SrLaC4 in C2/m, #12 was studied in r²SCAN, where its difference in %R between polarizations (λ = 633 nm) equals 46 points, its average interband ε_2 from 800 to 2500 nm equals 6.3, its average C_abs/V of a small sphere in water (λ = 700–1350 nm) equals 38.6 μm² per μm³ and its average C_abs/V of a small sphere in water (λ = 400–700 nm) equals 11.8 μm² per μm³.

Sc5ZrN4 in C2/m, #12 was studied in anisotropic Eliashberg theory in r²SCAN, where its anisotropic Eliashberg T_c (r2SCAN, with any spin-orbit correction) equals 0.0 K.

FeTi6SbO16 in P2, #3 was studied in r²SCAN+U, where its density ρ equals 4.79 g cm⁻³ and its decomposition energy (negative if stable) equals 8 meV/atom.

RbZnBrCl2 in Pnma, #62 was studied in r²SCAN+rVV10, where its shear modulus of elasticity equals 6 GPa and its elastic modulus equals 17 GPa.